Calculated properties

Calculations on YRhInAl4 (P4/mmm) with r²SCAN yield a field gradient Vzz (Y) of -1.17 ×10²¹ V/m², a field gradient's asymmetry (Y) of 0.00, a field gradient Vzz (In) of 7.26 ×10²¹ V/m², a field gradient's asymmetry (In) of 0.00, a quadrupole coupling size (In) of 136 MHz and a highest NQR line (In) of 22.6 MHz.

Calculations on Na5NiO2S (P4/mmm) with r²SCAN yield a mean Bader charge (Na) of 0.84 e, a mean Bader charge (Ni) of 0.26 e, a mean Bader charge (O) of -1.40 e and a mean Bader charge (S) of -1.66 e.

With r²SCAN, we obtain for InSbSeS2 (P21/m) a r2SCAN gap without the coupling of 1.32 eV.

Calculations on Ba2YOsO6 (Fm-3m) with r²SCAN yield a shear modulus of 84.8 GPa, a Young's modulus of 215 GPa, a Poisson ratio of 0.27, a density of 7.36 g/cm³, a hydrostatic bulk modulus of 153 GPa and a universal anisotropy index of 0.39.